Computed values

Task: estimate the DFT-PBEsol result for YCuInAl4 in P4/mmm.
Answer: C33 132.7 GPa, C44 15.41 GPa, polycrystalline Poisson's ratio ν (Hill average) 0.333, longitudinal sound speed in the polycrystalline material 5.026 km/s, transverse acoustic velocity vT in polycrystalline form 2.516 km/s and Debye temperature from elastic constants 317.5 K

Q: What does DFT-PBEsol give for Hf₂TiNbN₄ in P3m1?
A: The C33 is 588.7 GPa, the C44 is 121.2 GPa, the polycrystalline Poisson's ratio ν (Hill average) is 0.265, the longitudinal sound speed in the polycrystalline material is 6.875 km/s, the transverse acoustic velocity vT in polycrystalline form is 3.889 km/s and the Debye temperature from elastic constants is 585.1 K.

Q: What does HSE12 give for Ba₂HFCl₂ in P4̄m2?
A: The C33 is 55.38 GPa, the C44 is 19.82 GPa, the polycrystalline Poisson's ratio ν (Hill average) is 0.289, the longitudinal sound speed in the polycrystalline material is 3.904 km/s, the transverse acoustic velocity vT in polycrystalline form is 2.125 km/s and the Debye temperature from elastic constants is 247.1 K.

Task: estimate the hybrid DFT (HSE06) result for HfZrTa₂Si₂ in I4mm.
Answer: C33 347.2 GPa, C44 99.88 GPa and polycrystalline Poisson's ratio ν (Hill average) 0.303

In experiments on Ga0.5Al0.5Sb (alloy, F-43m), the Knoop hardness is 335 kgf/mm², or 3.29 GPa (polycrystal).
Task: estimate the DFT-PBEsol result for ordered Ga₀.₅Al₀.₅Sb in P4̄m2.
Answer: C33 80.43 GPa, C44 37.82 GPa, polycrystalline Poisson's ratio ν (Hill average) 0.262, empirically estimated Vickers hardness 4.529 GPa, longitudinal sound speed in the polycrystalline material 4.368 km/s and transverse acoustic velocity vT in polycrystalline form 2.480 km/s

Q: What does hybrid DFT (HSE06) give for Cr2MoVN4 in P3m1?
A: The C33 is 913.2 GPa, the C44 is 265.9 GPa, the polycrystalline Poisson's ratio ν (Hill average) is 0.210, the longitudinal sound speed in the polycrystalline material is 9.835 km/s, the transverse acoustic velocity vT in polycrystalline form is 5.959 km/s and the Debye temperature from elastic constants is 960.8 K.

Q: What does DFT (r2SCAN) give for ordered Mg₀.₄Cd₀.₆Te in I4̄m2?
A: The C33 is 49.39 GPa, the C44 is 19.41 GPa, the polycrystalline Poisson's ratio ν (Hill average) is 0.342, the longitudinal sound speed in the polycrystalline material is 3.437 km/s, the transverse acoustic velocity vT in polycrystalline form is 1.683 km/s and the Debye temperature from elastic constants is 172.6 K.

Q: What does HSE12s give for LuIn2Al in P4/mmm?
A: The C33 is 106.3 GPa, the C44 is 33.61 GPa, the polycrystalline Poisson's ratio ν (Hill average) is 0.265, the longitudinal sound speed in the polycrystalline material is 3.722 km/s, the transverse acoustic velocity vT in polycrystalline form is 2.104 km/s and the Debye temperature from elastic constants is 247.6 K.

Q: What does DFT (r2SCAN) give for Sr2NF in R-3m?
A: The C33 is 88.27 GPa, the C44 is 32.46 GPa, the polycrystalline Poisson's ratio ν (Hill average) is 0.242, the longitudinal sound speed in the polycrystalline material is 4.945 km/s, the transverse acoustic velocity vT in polycrystalline form is 2.886 km/s and the Debye temperature from elastic constants is 357.8 K.

Q: What does DFT-PBEsol give for Sc₃CoAl₃Ge₂ in P6̄2m?
A: The C33 is 200.9 GPa, the C44 is 107.1 GPa, the polycrystalline Poisson's ratio ν (Hill average) is 0.193, the longitudinal sound speed in the polycrystalline material is 6.878 km/s, the transverse acoustic velocity vT in polycrystalline form is 4.242 km/s and the Debye temperature from elastic constants is 547.5 K.

Q: What does DFT-PBEsol give for Ta2ZrMoP4 in P3m1?
A: The C33 is 403.9 GPa, the C44 is 185.1 GPa, the polycrystalline Poisson's ratio ν (Hill average) is 0.244, the longitudinal sound speed in the polycrystalline material is 6.347 km/s, the transverse acoustic velocity vT in polycrystalline form is 3.694 km/s and the Debye temperature from elastic constants is 487.0 K.

Task: estimate the DFT-PBEsol result for Sc₃CuIn₂Al₃ in P6̄2m.
Answer: C33 130.4 GPa, C44 76.53 GPa, polycrystalline Poisson's ratio ν (Hill average) 0.273, longitudinal sound speed in the polycrystalline material 5.462 km/s, transverse acoustic velocity vT in polycrystalline form 3.050 km/s and Debye temperature from elastic constants 380.0 K

Task: estimate the DFT-PBEsol result for Hf₃NbAl₂ in P3̄m1.
Answer: C33 216.7 GPa, C44 55.80 GPa, direction-averaged ωp 3.179 eV, ħω_p,ab 2.918 eV, ħω_p,c 3.643 eV and ρ0λ averaged over transport directions 14.33 10⁻¹⁶ Ω m²

Q: What does DFT (r2SCAN) give for SrBaCu2As2 in P-3m1?
A: The C33 is 92.15 GPa, the C44 is 37.18 GPa, the polycrystalline Poisson's ratio ν (Hill average) is 0.221, the longitudinal sound speed in the polycrystalline material is 4.447 km/s, the transverse acoustic velocity vT in polycrystalline form is 2.661 km/s and the Debye temperature from elastic constants is 305.3 K.

Q: What does DFT-PBEsol give for Co₂AgSn₄ in R3̄m?
A: The C33 is 175.3 GPa, the C44 is 53.76 GPa, the polycrystalline Poisson's ratio ν (Hill average) is 0.310, the longitudinal sound speed in the polycrystalline material is 4.338 km/s, the transverse acoustic velocity vT in polycrystalline form is 2.275 km/s and the Debye temperature from elastic constants is 283.3 K.

Task: estimate the hybrid DFT (HSE06) result for Ti2WB6 in R-3m.
Answer: C33 509.3 GPa, C44 260.9 GPa, polycrystalline Poisson's ratio ν (Hill average) 0.168, longitudinal sound speed in the polycrystalline material 9.280 km/s, transverse acoustic velocity vT in polycrystalline form 5.861 km/s and Debye temperature from elastic constants 943.9 K

Q: What does DFT-PBEsol give for Ni6InSn in P-6m2?
A: The C33 is 328.4 GPa, the C44 is 61.25 GPa, the polycrystalline Poisson's ratio ν (Hill average) is 0.329, the longitudinal sound speed in the polycrystalline material is 5.342 km/s, the transverse acoustic velocity vT in polycrystalline form is 2.697 km/s and the Debye temperature from elastic constants is 388.5 K.

Q: What does DFT-PBEsol give for AgMgSbO₄ in I4̄?
A: The C33 is 58.20 GPa, the C44 is 14.93 GPa, the polycrystalline Poisson's ratio ν (Hill average) is 0.414, the longitudinal sound speed in the polycrystalline material is 3.830 km/s, the transverse acoustic velocity vT in polycrystalline form is 1.469 km/s and the Debye temperature from elastic constants is 193.6 K.

Task: estimate the HSE06+D3(BJ) result for Sn₄ZrS₉Te in P3m1.
Answer: C33 42.66 GPa, C44 13.04 GPa and polycrystalline Poisson's ratio ν (Hill average) 0.252

Q: What does DFT-PBEsol give for Mg₂Zr₂Zn in I4/mmm?
A: The C33 is 86.85 GPa, the C44 is 60.17 GPa, the direction-averaged ωp is 3.725 eV, the ħω_p,ab is 4.337 eV, the ħω_p,c is 2.001 eV and the ρ0λ averaged over transport directions is 15.20 10⁻¹⁶ Ω m².

Q: What does DFT-PBEsol give for AgScTe₂ in P4̄m2?
A: The C33 is 49.36 GPa, the C44 is 5.87 GPa, the polycrystalline Poisson's ratio ν (Hill average) is 0.439, the longitudinal sound speed in the polycrystalline material is 3.201 km/s, the transverse acoustic velocity vT in polycrystalline form is 1.053 km/s and the Debye temperature from elastic constants is 111.5 K.

Task: estimate the DFT-PBEsol result for Ca2PdCuP2 in P-6m2.
Answer: C33 105.5 GPa, C44 37.81 GPa, polycrystalline Poisson's ratio ν (Hill average) 0.293, longitudinal sound speed in the polycrystalline material 5.494 km/s, transverse acoustic velocity vT in polycrystalline form 2.974 km/s and Debye temperature from elastic constants 372.1 K

Q: What does DFT-PBEsol give for TaHfMoRh in P4mm?
A: The C33 is 354.0 GPa, the C44 is 62.72 GPa, the direction-averaged ωp is 3.687 eV, the ħω_p,ab is 4.073 eV, the ħω_p,c is 2.757 eV and the ρ0λ averaged over transport directions is 18.94 10⁻¹⁶ Ω m².

Task: estimate the hybrid DFT (HSE06) result for Hf2TiRh9 in P-3m1.
Answer: C33 483.2 GPa, C44 125.4 GPa, polycrystalline Poisson's ratio ν (Hill average) 0.262, longitudinal sound speed in the polycrystalline material 5.875 km/s, transverse acoustic velocity vT in polycrystalline form 3.337 km/s and Debye temperature from elastic constants 452.9 K